Simulation summary

formula, case, method, remark, static dielectric constant perpendicular to c at fixed strain, static relative permittivity ε_r along c at constant strain
wurtzite-type AlN with magnesium substituted on 8.33% and vanadium on 4.17% of the cation sites, "fully relaxed, single Al₄₂Mg₄V₂N₄₈ SQS", r2SCAN+rVV10, -, 8.44, 10.09
"w-Al₀.₆₇Sc₀.₃₃N:(Ca,O) with Ca substituting 8.33% of cations and O substituting 8.33% of anions", "fully relaxed, single Al₂₈Sc₁₆Ca₄N₄₄O₄ SQS", DFT-LDA, -, 10.04, 13.81
yttrium-doped wurtzite Al₀.₈₃Sc₀.₁₇N (8.33% of cation sites), "fully relaxed, single Al₃₆Sc₈Y₄N₄₈ SQS", r2SCAN+rVV10, -, 9.27, 12.14
yttrium-doped wurtzite Al₀.₇₅Sc₀.₂₅N (8.33% of cation sites), "(0001) film, -3% epitaxial strain, one Al₃₂Sc₁₂Y₄N₄₈ SQS supercell", r2SCAN meta-GGA, not checked against measurements, 9.51, 11.75
wurtzite Al0.75Sc0.25N with Ga on 8.33% of the cation sites, "stress-free, one quasi-random Al32Sc12Ga4N48 cell", r2SCAN meta-GGA, -, 9.23, 11.99
"wurtzite-type AlN with scandium on 33.3% of the cation sites, filling adjoining basal planes sequentially", "Al₃₂Sc₁₆N₄₈ supercell, cell shape and volume relaxed to zero stress", HSE06 hybrid DFT, -, 9.50, 10.82
"wurtzite-type AlN with indium on 16.7% of the cation sites, filling adjoining basal planes sequentially", "Al₄₀In₈N₄₈ supercell, cell shape and volume relaxed to zero stress", r2SCAN+rVV10, -, 8.50, 9.57
lanthanum-doped wurtzite Al₀.₇₅Sc₀.₂₅N (16.7% of cation sites), "fully relaxed, single Al₂₈Sc₁₂La₈N₄₈ SQS", r2SCAN meta-GGA, -, 12.77, 16.21
wurtzite GaN with Gd on 8.33% of the cation sites, "stress-free, one quasi-random Ga44Gd4N48 cell", DFT-LDA, not checked against measurements, 10.41, 11.83
lutetium-doped wurtzite AlN (41.7% of cation sites), "fully relaxed, single Al₂₈Lu₂₀N₄₈ SQS", DFT (PBEsol), -, 10.12, 13.30
wurtzite ZnO with Be on 41.7% of the cation sites, "stress-free, one quasi-random Zn28Be20O48 cell", DFT (PBEsol), not checked against measurements, 9.31, 9.85
wurtzite-type GaN with magnesium substituted on 33.3% and niobium on 16.7% of the cation sites, "fully relaxed, single Ga₂₄Mg₁₆Nb₈N₄₈ SQS", r2SCAN+rVV10, not checked against measurements, 11.15, 13.39
wurtzite AlN with Zn on 16.7% of the cation sites and Zr on 16.7% of the cation sites, "(0001) film at +1% biaxial strain, one quasi-random Al32Zn8Zr8N48 cell", DFT (PBEsol), not checked against measurements, 10.83, 15.58
wurtzite Zn0.67Mg0.33O with uncompensated vacancies on 2.08% of the O sites, "stress-free, one quasi-random Zn32Mg16O47 cell", HSE06 hybrid DFT, not checked against measurements, 7.51, 8.49
"wurtzite AlN with B on 25% of the cation sites, with the dopants filling adjacent basal planes in turn", "stress-free, Al36B12N48 cell", DFT-LDA, -, 8.43, 9.32
boron-doped wurtzite GaN (20.8% of cation sites), "fully relaxed, single Ga₃₈B₁₀N₄₈ SQS", DFT-LDA, not checked against measurements, 9.92, 13.30
yttrium-doped wurtzite GaN (8.33% of cation sites), "(0001) film, -3% epitaxial strain, one Ga₄₄Y₄N₄₈ SQS supercell", r2SCAN+rVV10, not checked against measurements, 9.54, 10.95
indium-doped wurtzite GaN (33.3% of cation sites), "(0001) film, +1% epitaxial strain, one Ga₃₂In₁₆N₄₈ SQS supercell", DFT (PBEsol), not checked against measurements, 11.92, 13.05
wurtzite-type GaN with beryllium substituted on 16.7% and titanium on 16.7% of the cation sites, "fully relaxed, single Ga₃₂Be₈Ti₈N₄₈ SQS", DFT-LDA, not checked against measurements, 11.71, 14.40
lutetium-doped wurtzite AlN (8.33% of cation sites), "(0001) film, +1% epitaxial strain, one Al₄₄Lu₄N₄₈ SQS supercell", r2SCAN+rVV10, not checked against measurements, 8.35, 10.21
wurtzite-type GaN with strontium substituted on 25% and germanium on 25% of the cation sites, "fully relaxed, single Ga₂₄Sr₁₂Ge₁₂N₄₈ SQS", r2SCAN+rVV10, "not checked against measurements; the gap is narrow, which makes responses unsure", 12.69, 13.87
wurtzite AlN with La on 16.7% of the cation sites, "(0001) film at +2% biaxial strain, one quasi-random Al40La8N48 cell", DFT (PBEsol), not checked against measurements, 12.29, 14.44
wurtzite Al0.67Sc0.33N with Ga on 25% of the cation sites, "stress-free, one quasi-random Al20Sc16Ga12N48 cell", DFT-LDA, -, 10.24, 13.57
wurtzite GaN with Sc on 12.5% of the cation sites, "stress-free, one quasi-random Ga42Sc6N48 cell", r2SCAN meta-GGA, not checked against measurements, 10.05, 11.47